Within HSE06, the complex formed by Ga replacing Al and the O self-interstitial (Ga(Al)–O(i)) in α-Al2O3 (space group R-3c) (charge -1, spin 1/2, about C1 symmetry, nucleus: Al with 6 O at 1.84 to 2.04 Å, 2.73 Å from the atom with the most spin) (remark: this charge is never the stable one) is found to have a ²⁷Al nuclear quadrupole coupling constant (NQCC) of -7.44 MHz, a η of 0.75, a N↑ − N↓ in the atom's Voronoi cell of -0.005 electrons, a s-orbital spin population in the atom's PAW sphere of -0.001 electrons, a p-orbital spin population in the atom's PAW sphere of -0.002 electrons and a d contribution to the site's PAW-sphere spin magnetisation of -0.001 electrons.
As replacing Al (AsAl) in 2H-AlN (charge +1, spin 1/2, about Cs symmetry, nucleus: Al with 4 N at 1.88 to 1.90 Å, 8.01 Å from the atom with the most spin, mean of 2 alike) was studied in PBEsol on HSE06 geometries (remark: this charge is never the stable one), where its ²⁷Al nuclear quadrupole coupling constant (NQCC) equals 1.70 MHz and its N↑ − N↓ in the atom's Voronoi cell equals 0.002 electrons.
Within HSE06, the complex formed by Al replacing B and a B-on-N antisite (AlB–BN) in h-BN (at the measured lattice, charge +3, spin 1/2, about Cs symmetry, nucleus: Al with 3 N at 1.98 to 1.99 Å and 1 B at 2.13 Å, part of the defect, 2.13 Å from the atom with the most spin) is found to have a ²⁷Al nuclear quadrupole coupling constant (NQCC) of 10.7 MHz, a η of 0.38, a N↑ − N↓ in the atom's Voronoi cell of 0.111 electrons, a s-orbital spin population in the atom's PAW sphere of 0.019 electrons, a p-orbital spin population in the atom's PAW sphere of 0.017 electrons and a d contribution to the site's PAW-sphere spin magnetisation of 0.018 electrons.
Al on Hf's site next to Y on Hf's site in monoclinic HfO2 (space group P21/c) (charge -1, spin 1/2, about C1 symmetry, nucleus: Al with 6 O at 1.85 to 2.16 Å, part of the defect, 1.88 Å from the atom with the most spin) was studied in DD-PBE0 on HSE06 geometries (remark: this charge is never the stable one), where its ²⁷Al nuclear quadrupole coupling constant (NQCC) equals -3.38 MHz and its N↑ − N↓ in the atom's Voronoi cell equals -0.005 electrons.
Within HSE06, the complex formed by Al replacing Zr and La replacing Zr (AlZr–LaZr) in ordered Hf0.5Zr0.5O2 (space group Pc) (polar orthorhombic phase, Hf and Zr in alternate (001) planes, charge -1, spin 1/2, about C1 symmetry, nucleus: Al with 4 O at 1.82 to 1.87 Å, part of the defect, 2.82 Å from the atom with the most spin) (remark: this charge is never the stable one) is found to have a ²⁷Al nuclear quadrupole coupling constant (NQCC) of -9.01 MHz, a η of 0.83, a N↑ − N↓ in the atom's Voronoi cell of -0.006 electrons, a s-orbital spin population in the atom's PAW sphere of -0.001 electrons, a p-orbital spin population in the atom's PAW sphere of -0.003 electrons and a d contribution to the site's PAW-sphere spin magnetisation of -0.001 electrons.
Within PBEsol on HSE06 geometries, the complex formed by Al replacing Si and F replacing C (AlSi–FC) in 4H-SiC (4H polytype, charge +1, spin 1/2, on the hexagonal site of Si and the quasi-cubic site of C, about Cs symmetry, nucleus: Al with 3 C at 1.93 to 1.95 Å and 1 F at 1.95 Å, part of the defect, 3.43 Å from the atom with the most spin) (remark: this charge is never the stable one) is found to have a ²⁷Al nuclear quadrupole coupling constant (NQCC) of 26.2 MHz and a N↑ − N↓ in the atom's Voronoi cell of 0.026 electrons.